Calculated properties

- Sc4MgCu2Au (R-3m), 197Au Mössbauer spectrum: r2SCAN meta-GGA Mössbauer quadrupole splitting of gold 0.90 mm/s, electric field gradient V<sub>zz</sub> at Au 8.48 ×10²¹ V/m², asymmetry parameter of the electric field gradient at Au 0.00
- Au<sub>2</sub>IrLa<sub>8</sub>C (P-1), 197Au Mössbauer effect: r2SCAN meta-GGA Mössbauer quadrupole splitting of gold -1.54 mm/s, electric field gradient V<sub>zz</sub> at Au -13.4 ×10²¹ V/m², asymmetry parameter of the electric field gradient at Au 0.69
- GaIr<sub>2</sub>Y<sub>3</sub> (P4/mmm), 193Ir Mössbauer effect: r2SCAN meta-GGA Mössbauer quadrupole splitting of iridium -0.77 mm/s, electric field gradient V<sub>zz</sub> at Ir -4.98 ×10²¹ V/m², asymmetry parameter of the electric field gradient at Ir 0.00
- AuZn<sub>2</sub>Na<sub>3</sub>O<sub>6</sub> (C2/m), 197Au Mössbauer effect: r2SCAN meta-GGA Mössbauer quadrupole splitting of gold 0.18 mm/s, electric field gradient V<sub>zz</sub> at Au 1.64 ×10²¹ V/m², asymmetry parameter of the electric field gradient at Au 0.53
- AuSi (C2/m), 197Au Mössbauer effect: r2SCAN meta-GGA Mössbauer quadrupole splitting of gold 5.07 mm/s, electric field gradient V<sub>zz</sub> at Au 47.5 ×10²¹ V/m², asymmetry parameter of the electric field gradient at Au 0.19
- Ag6Au2Zn (C2/m), 197Au Mössbauer spectrum: r2SCAN meta-GGA Mössbauer quadrupole splitting of gold -0.51 mm/s, electric field gradient V<sub>zz</sub> at Au -4.52 ×10²¹ V/m², asymmetry parameter of the electric field gradient at Au 0.66
- Au<sub>6</sub>SiBi<sub>2</sub> (Fm-3m), 197Au Mössbauer effect: r2SCAN meta-GGA Mössbauer quadrupole splitting of gold -1.01 mm/s, electric field gradient V<sub>zz</sub> at Au -9.53 ×10²¹ V/m², asymmetry parameter of the electric field gradient at Au 0.00
- Zr5AuSb3 (P63/mcm), 197Au Mössbauer spectrum: r2SCAN meta-GGA Mössbauer quadrupole splitting of gold 0.41 mm/s, electric field gradient V<sub>zz</sub> at Au 3.86 ×10²¹ V/m², asymmetry parameter of the electric field gradient at Au 0.00
- AuSc<sub>3</sub> (Pnma), 197Au Mössbauer effect: r2SCAN meta-GGA Mössbauer quadrupole splitting of gold 0.88 mm/s, electric field gradient V<sub>zz</sub> at Au 8.18 ×10²¹ V/m², asymmetry parameter of the electric field gradient at Au 0.26
- Y2Ir3Cu (R-3m), 193Ir Mössbauer spectrum: r2SCAN meta-GGA Mössbauer quadrupole splitting of iridium -3.97 mm/s, electric field gradient V<sub>zz</sub> at Ir -23.8 ×10²¹ V/m², asymmetry parameter of the electric field gradient at Ir 0.71
- AuAgY (P4/nmm), 197Au Mössbauer effect: r2SCAN meta-GGA Mössbauer quadrupole splitting of gold -1.61 mm/s, electric field gradient V<sub>zz</sub> at Au -15.2 ×10²¹ V/m², asymmetry parameter of the electric field gradient at Au 0.00
- Bi<sub>2</sub>AuPd<sub>9</sub> (P4/mmm), 197Au Mössbauer effect: r2SCAN meta-GGA Mössbauer quadrupole splitting of gold 0.01 mm/s
- Au<sub>4</sub>SrGe<sub>2</sub> (C2/m), 197Au Mössbauer effect: r2SCAN meta-GGA Mössbauer quadrupole splitting of gold -2.36 mm/s, electric field gradient V<sub>zz</sub> at Au -22.1 ×10²¹ V/m², asymmetry parameter of the electric field gradient at Au 0.20
- BiAu<sub>2</sub>Ca<sub>2</sub> (Cmmm), 197Au Mössbauer effect: r²SCAN+rVV10 Mössbauer quadrupole splitting of gold 3.04 mm/s, electric field gradient V<sub>zz</sub> at Au 28.2 ×10²¹ V/m², asymmetry parameter of the electric field gradient at Au 0.29
- AuPt<sub>9</sub>Rh<sub>2</sub> (P4/mmm), 197Au Mössbauer effect: r2SCAN meta-GGA Mössbauer quadrupole splitting of gold 0.32 mm/s, electric field gradient V<sub>zz</sub> at Au 3.01 ×10²¹ V/m², asymmetry parameter of the electric field gradient at Au 0.00
- ZnAu<sub>2</sub>AgSr (I-4m2), 197Au Mössbauer effect: r2SCAN meta-GGA Mössbauer quadrupole splitting of gold -2.29 mm/s, electric field gradient V<sub>zz</sub> at Au -21.5 ×10²¹ V/m², asymmetry parameter of the electric field gradient at Au 0.15
- NbIrGa (P-6m2), 193Ir Mössbauer spectrum: r2SCAN meta-GGA Mössbauer quadrupole splitting of iridium 1.82 mm/s, electric field gradient V<sub>zz</sub> at Ir 11.8 ×10²¹ V/m², asymmetry parameter of the electric field gradient at Ir 0.00
- IrRhRuTi (Pmmm), 193Ir Mössbauer effect: r2SCAN meta-GGA Mössbauer quadrupole splitting of iridium -1.10 mm/s, electric field gradient V<sub>zz</sub> at Ir -6.42 ×10²¹ V/m², asymmetry parameter of the electric field gradient at Ir 0.86
- IrNiGe<sub>2</sub> (Pmc2<sub>1</sub>), 193Ir Mössbauer effect: r2SCAN meta-GGA Mössbauer quadrupole splitting of iridium 2.31 mm/s, electric field gradient V<sub>zz</sub> at Ir 13.5 ×10²¹ V/m², asymmetry parameter of the electric field gradient at Ir 0.82
- Ir<sub>2</sub>Ni<sub>4</sub>Co<sub>3</sub> (C2/m), 193Ir Mössbauer effect: r2SCAN meta-GGA Mössbauer quadrupole splitting of iridium 0.38 mm/s, electric field gradient V<sub>zz</sub> at Ir 2.16 ×10²¹ V/m², asymmetry parameter of the electric field gradient at Ir 0.95
- IrRuCaP<sub>2</sub> (P3<sub>2</sub>21), 193Ir Mössbauer effect: r2SCAN meta-GGA Mössbauer quadrupole splitting of iridium 1.10 mm/s, electric field gradient V<sub>zz</sub> at Ir 7.11 ×10²¹ V/m², asymmetry parameter of the electric field gradient at Ir 0.12
- IrNiTa<sub>4</sub> (I422), 193Ir Mössbauer effect: r2SCAN meta-GGA Mössbauer quadrupole splitting of iridium -0.62 mm/s, electric field gradient V<sub>zz</sub> at Ir -3.99 ×10²¹ V/m², asymmetry parameter of the electric field gradient at Ir 0.00
- Au<sub>2</sub>Ba<sub>3</sub> (R-3c), 197Au Mössbauer effect: r2SCAN meta-GGA Mössbauer quadrupole splitting of gold 0.12 mm/s, electric field gradient V<sub>zz</sub> at Au 1.11 ×10²¹ V/m², asymmetry parameter of the electric field gradient at Au 0.00
- IrYSrO<sub>6</sub> (P-31c), 193Ir Mössbauer effect: r2SCAN meta-GGA Mössbauer quadrupole splitting of iridium 1.57 mm/s, electric field gradient V<sub>zz</sub> at Ir 10.2 ×10²¹ V/m², asymmetry parameter of the electric field gradient at Ir 0.00
- Ir2O2F3 (C2/c), 193Ir Mössbauer spectrum: r2SCAN meta-GGA Mössbauer quadrupole splitting of iridium 1.15 mm/s, electric field gradient V<sub>zz</sub> at Ir 6.89 ×10²¹ V/m², asymmetry parameter of the electric field gradient at Ir 0.72
- RbCuAu2S2 (C2/m), 197Au Mössbauer spectrum: r²SCAN+rVV10 Mössbauer quadrupole splitting of gold -4.77 mm/s, electric field gradient V<sub>zz</sub> at Au -45.0 ×10²¹ V/m², asymmetry parameter of the electric field gradient at Au 0.09
- LaIr2Al10 (Cmcm), 193Ir Mössbauer spectrum: r2SCAN meta-GGA Mössbauer quadrupole splitting of iridium 0.83 mm/s, electric field gradient V<sub>zz</sub> at Ir 5.19 ×10²¹ V/m², asymmetry parameter of the electric field gradient at Ir 0.50
- Ga<sub>2</sub>PtIrCa (P4/nmm), 193Ir Mössbauer effect: r2SCAN meta-GGA Mössbauer quadrupole splitting of iridium -2.28 mm/s, electric field gradient V<sub>zz</sub> at Ir -14.8 ×10²¹ V/m², asymmetry parameter of the electric field gradient at Ir 0.00
- IrCa<sub>2</sub>Si<sub>2</sub> (C2/m), 193Ir Mössbauer effect: r2SCAN meta-GGA Mössbauer quadrupole splitting of iridium -1.93 mm/s, electric field gradient V<sub>zz</sub> at Ir -12.2 ×10²¹ V/m², asymmetry parameter of the electric field gradient at Ir 0.42
- AuRh<sub>2</sub>Mg<sub>8</sub> (C2/m), 197Au Mössbauer effect: r2SCAN meta-GGA Mössbauer quadrupole splitting of gold -1.63 mm/s, electric field gradient V<sub>zz</sub> at Au -13.6 ×10²¹ V/m², asymmetry parameter of the electric field gradient at Au 0.91
- Pd2AuIn2 (Cmc21), 197Au Mössbauer spectrum: r2SCAN meta-GGA Mössbauer quadrupole splitting of gold 1.48 mm/s, electric field gradient V<sub>zz</sub> at Au 13.6 ×10²¹ V/m², asymmetry parameter of the electric field gradient at Au 0.40
- ZrIr (Cmcm), 193Ir Mössbauer spectrum: r2SCAN meta-GGA Mössbauer quadrupole splitting of iridium 1.64 mm/s, electric field gradient V<sub>zz</sub> at Ir 10.0 ×10²¹ V/m², asymmetry parameter of the electric field gradient at Ir 0.62